Calculated properties

We ran r2SCAN on IrAu<sub>3</sub>Zn<sub>5</sub> (No. 107) and found that its bulk modulus is 141 GPa. We ran r2SCAN+rVV10 on NpGeTe (No. 139) and found that its bulk modulus is 68 GPa. We ran r2SCAN on CuNiPd<sub>2</sub>Te<sub>2</sub> (No. 115) and found that its bulk modulus is 110 GPa. We ran r2SCAN on CsRhBr<sub>3</sub> (No. 221) (without spin polarization) and found that its bulk modulus is 43 GPa. We ran r2SCAN+rVV10 on Cs<sub>3</sub>HgBr<sub>5</sub> (No. 140) and found that its bulk modulus is 14 GPa. We ran r2SCAN on TaV<sub>2</sub>B<sub>4</sub>S (No. 187) and found that its bulk modulus is 258 GPa. We ran r2SCAN+rVV10 on ordered Mg<sub>0.25</sub>Cd<sub>0.75</sub>Se (No. 121) and found that its bulk modulus is 53 GPa. When V<sub>3</sub>BeN (No. 63) is calculated with r2SCAN, the bulk modulus is 230 GPa. When YZrS<sub>2</sub> (No. 123) is calculated with r2SCAN, the bulk modulus is 116 GPa. We ran r2SCAN+rVV10 on Cr<sub>3</sub>O<sub>8</sub> (No. 12) and found that its bulk modulus is 37 GPa. We ran r2SCAN on ScCoAs (No. 62) (without spin polarization) and found that its bulk modulus is 151 GPa. We ran r2SCAN on Mn<sub>2</sub>BeSi<sub>3</sub> (No. 109) and found that its bulk modulus is 221 GPa. We ran PBE on Sc3Hf3NiGa2 (P-62m) and found that its bulk modulus is 88 GPa. When silver bismuth telluride (No. 11) is calculated with r2SCAN+rVV10, the bulk modulus is 26 GPa. When Na<sub>2</sub>VIO<sub>7</sub> (No. 2) is calculated with r2SCAN+U, the bulk modulus is 45 GPa. We ran r2SCAN+rVV10 on RbAuO (No. 139) and found that its bulk modulus is 34 GPa. We ran r2SCAN on SrCaBeZnSi<sub>2</sub> (No. 11) (without spin polarization) and found that its bulk modulus is 60 GPa. We ran r2SCAN on PbCd<sub>2</sub>O<sub>4</sub> (No. 55) and found that its bulk modulus is 137 GPa. We ran r2SCAN on NbNiP (No. 62) and found that its bulk modulus is 234 GPa. We ran r2SCAN on Pt5CdAs (P4/mmm) and found that its bulk modulus is 205 GPa. We ran r2SCAN on Lu<sub>4</sub>Ge<sub>2</sub>O (No. 139) and found that its bulk modulus is 95 GPa. When Y<sub>2</sub>ScC<sub>4</sub>S (No. 44) is calculated with r2SCAN, the bulk modulus is 118 GPa. When ZnNiF<sub>4</sub> (No. 14) is calculated with r2SCAN, the bulk modulus is 137 GPa. When TaMoN<sub>2</sub> (No. 194) is calculated with PBE, the bulk modulus is 339 GPa.